Computed values

Q: What does r²SCAN+U+rVV10 give for monoclinic Sb2O3 (diantimony trioxide) (space group C2/c)?
A: The ΔH_f is -1.39 eV atom⁻¹.
In experiments on Sb2O3 (β, cubic, Fd-3m), the formation enthalpy is -721 kJ/mol.

Task: estimate the r2SCAN meta-GGA result for monoclinic InTaO2 (space group P21/m).
Answer: ΔH_f -2.10 eV atom⁻¹